{"formula": "diamond-cubic Ge", "sg": "Fd-3m", "case": "interstitial Ti, at the measured lattice, charge +1, spin 3/2, about Td symmetry, nucleus: Ge with 4 Ge at 2.44 to 2.45 Å, 4.71 Å from the atom with the most spin, mean of 12 alike", "xc": "HSE", "remark": "the isotropic part lacks core polarization", "⁷³Ge A-tensor principal component with the smallest absolute value [MHz]": -0.35, "intermediate-magnitude principal value of the ⁷³Ge hyperfine tensor [MHz]": -0.43, "germanium-73 hyperfine interaction along the principal axis of strongest coupling [MHz]": -0.50}